cubic Cl$_3$KMn, (111) biaxial strain, ε = -1%
functional: MACE-MPA-0 (machine-learned potential)
E(ε) − E(0): 1.044 meV per atom
mean in-plane stress σ$_∥$ (positive = tensile): -0.654 GPa

CHf$_2$Se MAX phase
functional: PET-MAD-S 1.6 (machine-learned potential)
K$_0$: 154 GPa

tetragonal Al$_2$As$_5$Ga$_3$ [I$\bar{4}$m2], +3% strain along [100], no Poisson relaxation
functional: DFT-PBEsol
calculated minimum vertical band gap: 0.625 eV
expt.: Al0.40Ga0.60As (alloy, F-43m): band gap = 1.92 eV (film, 296 K, band-edge photoluminescence peak energy, composition by AES)

Cu3In2Sb [Amm2]
functional: DFT-PBEsol
formation enthalpy: 0.13 eV atom⁻¹

rhombohedral MoS$_6$SnTi [R3]
functional: DFT (LDA)
remark: doubtful: it includes the strain energy of another functional's geometry
formation enthalpy: -0.91 eV atom⁻¹

gamma-InSe [R3m], (10$\bar{1}$0) biaxial strain, ε = +2.4%
functional: r2SCAN+D3(BJ)
E(ε) − E(0): 5.030 meV per atom
mean in-plane stress σ$_∥$ (positive = tensile): 1.095 GPa

CuGa4AlTe8 [P-42m]
functional: PET-OMat-S (machine-learned potential)
V/N: 31.3 Å^3/atom

K2NaAg3C6 [C2/m]
functional: EV93
electron effective mass: 0.55 m_0

monoclinic Cu$_3$GeO$_4$ [Pc]
functional: optPBE-vdW
remark: doubtful: it includes the strain energy of another functional's geometry
formation enthalpy: -0.91 eV atom⁻¹

trigonal Au$_4$Bi$_3$Ga$_3$ [P3m1]
functional: AM05
formation enthalpy: -0.04 eV atom⁻¹

Ta3CrAl2C2 [P3m1]
functional: hybrid DFT (HSE06)
K$_0$: 206 GPa

monoclinic Ag$_2$Co$_2$CuIr [C2/m]
functional: DFT (LDA)
remark: doubtful: it includes the strain energy of another functional's geometry
formation enthalpy: 0.39 eV atom⁻¹

trigonal Bi$_3$O$_9$RuTi$_2$ [P$\bar{3}$m1]
functional: DFT-PBEsol
formation enthalpy: -1.71 eV atom⁻¹

monoclinic C$_{10}$H$_6$In$_2$F$_4$N$_4$ [C2/m]
functional: r2SCAN+D3(BJ)
V/N: 12.2 Å^3/atom

AlB2-type B$_2$Mn, under +3.38% shear between [1$\bar{1}$00] and [0001]
functional: DFT-PBEsol
remark: doubtful: the result may have an error that comes from the set-up or the analysis
largest local spin magnetic moment μ$_{spin}$: 2.116 μ_B
expt.: unstrained B2Mn (P6/mmm): ordered moment = 2.6 μB (for Mn, 77 K)

tetragonal CdPb$_3$S$_4$ [I4/mmm]
functional: DFT-PBEsol
density of states within about 0.4 eV of the Fermi energy: 0.063 states/eV per atom
ΔE relative to the P4/mmm configuration: 4.500 meV per atom